First-principles data

Q: What does MACE-MPA-0 (machine-learned potential) give for tetragonal Hg₅S₄Te in I-4, No. 82?
A: The ΔE_f is -0.13 eV atom⁻¹.

Task: estimate the RPA@r2SCAN result for tetragonal Sn₂SeTe in P4/mmm, No. 123.
Answer: ΔE_f -0.30 eV atom⁻¹

Task: estimate the PET-OMAD-S (machine-learned potential) result for orthorhombic Ga₄BPAs₄ in Imm2, No. 44.
Answer: ΔE_f -0.17 eV atom⁻¹

Task: estimate the TPSS result for monoclinic TaTiSn₂Se₈ in C2/m, No. 12 (remark: doubtful: it includes the strain energy of another functional's geometry).
Answer: ΔE_f -0.66 eV atom⁻¹

Task: estimate the vdW-DF-cx result for trigonal CsSnPBr₆ in P312, No. 149.
Answer: ΔE_f -1.08 eV atom⁻¹

Q: What does DFT-HSE06 give for trigonal SrHg₅Bi₄ in P-3m1, No. 164 (remark: doubtful: it includes the strain energy of another functional's geometry)?
A: The ΔE_f is -0.09 eV atom⁻¹.

Task: estimate the MACE-MPA-0 (machine-learned potential) result for tetragonal Fe₄NiAl₅ in P4/mmm, No. 123.
Answer: ΔE_f -0.40 eV atom⁻¹

Task: estimate the PBEsol+D3(BJ) result for monoclinic AsOF in P2₁, No. 4 (P21 starting geometry).
Answer: ΔE_f -1.52 eV atom⁻¹

Task: estimate the DFT-r2SCAN result for trigonal Hf₃Zr₂NbN₆ in P3m1, No. 156.
Answer: ΔE_f -1.76 eV atom⁻¹

Q: What does vdW-DF give for rhombohedral Ba₂Cu₃ in R-3m, No. 166 (remark: doubtful: it includes the strain energy of another functional's geometry)?
A: The ΔE_f is -0.10 eV atom⁻¹.

Task: estimate the rev-vdW-DF2 result for trigonal In₂B₂N₃As in P3m1, No. 156.
Answer: ΔE_f -0.03 eV atom⁻¹

Task: estimate the DFT-PBEsol result for Ti4AlC2Se in P-6m2.
Answer: ΔE_f -0.95 eV atom⁻¹